Computed values

HfZrMo in #107
functional: r²SCAN
400–700 nm absorption cross section per volume of a sphere in water in the small-particle limit: 11 μm²/μm³
700–1350 nm absorption cross section per volume of a sphere in water in the small-particle limit: 5.6 μm²/μm³

Bi2Cu2InO4Se2 in #139
functional: r2SCAN+rVV10
400–700 nm absorption cross section per volume of a sphere in water in the small-particle limit: 4.7 μm²/μm³
700–1350 nm absorption cross section per volume of a sphere in water in the small-particle limit: 8.5 μm²/μm³

Ti2IrPtCu2In2 in #115
functional: r²SCAN
400–700 nm absorption cross section per volume of a sphere in water in the small-particle limit: 12 μm²/μm³
700–1350 nm absorption cross section per volume of a sphere in water in the small-particle limit: 3.1 μm²/μm³

AgZn4In in #216
functional: r²SCAN
400–700 nm absorption cross section per volume of a sphere in water in the small-particle limit: 5.7 μm²/μm³
700–1350 nm absorption cross section per volume of a sphere in water in the small-particle limit: 1.4 μm²/μm³

Zr4VFe5 in #123
functional: r²SCAN
400–700 nm absorption cross section per volume of a sphere in water in the small-particle limit: 13 μm²/μm³
700–1350 nm absorption cross section per volume of a sphere in water in the small-particle limit: 4.7 μm²/μm³

Fe2NiPt3 in #65
functional: r²SCAN
400–700 nm absorption cross section per volume of a sphere in water in the small-particle limit: 11 μm²/μm³
700–1350 nm absorption cross section per volume of a sphere in water in the small-particle limit: 4.2 μm²/μm³

TiPt6Cu5 in #65
functional: r²SCAN
400–700 nm absorption cross section per volume of a sphere in water in the small-particle limit: 12 μm²/μm³
700–1350 nm absorption cross section per volume of a sphere in water in the small-particle limit: 4.1 μm²/μm³

NbAuZn2 in #123
functional: r²SCAN
400–700 nm absorption cross section per volume of a sphere in water in the small-particle limit: 16 μm²/μm³
700–1350 nm absorption cross section per volume of a sphere in water in the small-particle limit: 5.3 μm²/μm³

La2YZn2Ga2 in #166
functional: r²SCAN
400–700 nm absorption cross section per volume of a sphere in water in the small-particle limit: 15 μm²/μm³
700–1350 nm absorption cross section per volume of a sphere in water in the small-particle limit: 3.5 μm²/μm³

Ba2Au3Ga4Bi in #115
functional: r²SCAN
400–700 nm absorption cross section per volume of a sphere in water in the small-particle limit: 17 μm²/μm³
700–1350 nm absorption cross section per volume of a sphere in water in the small-particle limit: 5.0 μm²/μm³

Ba4SrNb3O12 in #229
functional: r²SCAN
400–700 nm absorption cross section per volume of a sphere in water in the small-particle limit: 0.36 μm²/μm³
700–1350 nm absorption cross section per volume of a sphere in water in the small-particle limit: 3.0 μm²/μm³

Zr2Ni2Si in #15
functional: r²SCAN
400–700 nm absorption cross section per volume of a sphere in water in the small-particle limit: 17 μm²/μm³
700–1350 nm absorption cross section per volume of a sphere in water in the small-particle limit: 4.9 μm²/μm³

YMg14Al in #38
functional: r²SCAN
400–700 nm absorption cross section per volume of a sphere in water in the small-particle limit: 9.2 μm²/μm³
700–1350 nm absorption cross section per volume of a sphere in water in the small-particle limit: 1.8 μm²/μm³

NdTiGe in P4/nmm
functional: r²SCAN
400–700 nm absorption cross section per volume of a sphere in water in the small-particle limit: 15 μm²/μm³
700–1350 nm absorption cross section per volume of a sphere in water in the small-particle limit: 5.5 μm²/μm³

TiTaPt2 in #123
functional: r²SCAN
400–700 nm absorption cross section per volume of a sphere in water in the small-particle limit: 15 μm²/μm³
700–1350 nm absorption cross section per volume of a sphere in water in the small-particle limit: 4.8 μm²/μm³

Ca2AuAl7 in #115
functional: r²SCAN
400–700 nm absorption cross section per volume of a sphere in water in the small-particle limit: 9.9 μm²/μm³
700–1350 nm absorption cross section per volume of a sphere in water in the small-particle limit: 4.7 μm²/μm³